Q: What does r2SCAN+U give for the (111) surface of Sr16Co7InNb8O48 in Fm-3m (no spin)?
A: The surface energy is 1.76 J/m2.

Task: estimate the RPBE result for the (1 0 0) Ti3V3Ge5 surface in C2/m (remark: on (100), O next to Ti, H to Ti and V).
Answer: energy of H2O's fragments side by side in RPBE -1.90 eV

Task: estimate the HSE06 result for Bi2Fe2Al2O9 in Pbam.
Answer: computed least direct gap 3.79 eV

Task: estimate the r2SCAN result for the (1 1 1) Mn23B6 surface in Fm-3m (remark: on the second side of (111), nearest to Mn).
Answer: barrier to splitting adsorbed H2O in r2SCAN 0.52 eV and transition-state energy for splitting H2O in r2SCAN -0.223 eV

Task: estimate the r2SCAN+rVV10 result for the (1 0 1) BaSr3Sb2O surface in I4mm.
Answer: surface energy 0.79 J/m2

Task: estimate the HSE06 result for cubic SrVO3 in Pm-3m.
Answer: computed least direct gap 2.27 eV

Task: estimate the r2SCAN result for W6Fe7 mu phase.
Answer: density 14.42 g/cm³, energy above competing phases 129 meV/atom, cohesive energy 6.06 eV/atom and states at Fermi level 0.90 per eV per atom

Task: estimate the r2SCAN result for tungsten tetraboride in P63/mmc.
Answer: magnetic moment 0.00 μB/atom

Task: estimate the HSE06 result for La2Zn2O5 in Cc.
Answer: computed least direct gap 4.40 eV and computed band gap with spin-orbit coupling 4.38 eV

Q: What does r2SCAN give for MnPd7 in Fm-3m?
A: The shear modulus is 57 GPa and the Young's modulus is 155 GPa.

Task: estimate the r2SCAN result for CaPtSi in P213.
Answer: shear modulus 24 GPa and Young's modulus 65 GPa

Task: estimate the r2SCAN result for the (1 1 0) Cu16Cd7SnSi8Se24S8 surface in Cm (remark: may be polar).
Answer: surface energy 0.50 J/m2

Task: estimate the the study of a defect in DD-RSH-CAM (in r2SCAN's lattice) result for Os on the Ta site in Ta3O6N in Cm.
Answer: defect's donor level by DD-RSH-CAM, below the conduction-band bottom 2.53 eV and defect's acceptor level by DD-RSH-CAM, above the valence-band top 2.61 eV

Q: What does the study of adsorption in HSE06+D4 (starting from r2SCAN's structures) give for the (0 1 0) wurtzite-stannite Cu2CdSiS4 surface?
A: The adsorption energy of H by HSE06+D4 is 1.53 eV.

Q: What does r2SCAN+rVV10 give for the (11-20) MgAlAsTe surface in R3m?
A: The surface energy is 0.56 J/m2.

Q: What does r2SCAN give for Zr2VAl3 in P63/mmc?
A: The density is 4.86 g/cm³, the energy above competing phases is 22 meV/atom, the cohesive energy is 4.98 eV/atom and the states at Fermi level is 0.21 per eV per atom.

Task: estimate the r2SCAN+rVV10 result for the (12-32) Ca4IrO6 surface in R-3c.
Answer: work function 3.17 eV

Task: estimate the r2SCAN+U+rVV10 result for the (11-1) surface of LaNi2SbO6 in P-1.
Answer: surface energy 1.39 J/m2

Task: estimate the PBEsol result for cementite-type Cr3C.
Answer: computed band gap 0.00 eV

Task: estimate the r2SCAN+U result for K2V3O8 in P4bm.
Answer: volume 16.0 Å³/atom

Q: What does r2SCAN give for CaTiPd6 in P4/mmm?
A: The magnetic moment is 0.00 μB/atom.

Q: What does r2SCAN give for β-silver telluride in P21/c?
A: The computed band gap is 0.00 eV.
In experiments on it, the band gap is 0.06 eV (bulk).

Q: What does r2SCAN give for L-antimony(III) oxyfluoride?
A: The bulk modulus is 26 GPa.

Task: estimate the r2SCAN result for the Fe interstitial in V3SiC2 in P63/mmc.
Answer: volume that one added Fe atom takes up 11.9 Å³ and change of the cell's net moment with one Fe atom added 1.79 μB

Q: What does r2SCAN give for the (221) surface of PrPt2Zn4 in P42/mnm?
A: The surface energy is 1.23 J/m2.

Q: What does r2SCAN give for lead metatantalate in Pnma?
A: The magnetic moment is 0.00 μB/atom.

Task: estimate the r2SCAN+U result for Lu7ScW8O32 in C2.
Answer: formation energy -2.94 eV/atom

Q: What does r2SCAN give for Ba2Sr(PO4)2 in R-3m?
A: The volume is 14.2 Å³/atom.

Task: estimate the r2SCAN+U result for Cr4Sn3(BP3O12)(PO4)5 in Cm.
Answer: density 3.87 g/cm³ and energy above competing phases 144 meV/atom

Task: estimate the r2SCAN result for the (1 0 3) ScNiCu surface in Imma (spin-unpolarized).
Answer: surface energy 1.74 J/m2

Task: estimate the HSE06 result for Al2SeS2 in I41md.
Answer: computed band gap 3.85 eV

Q: What does r2SCAN give for the (0001) surface of K2Pb2Ge2O7 in P-3?
A: The ionization potential is 4.80 eV.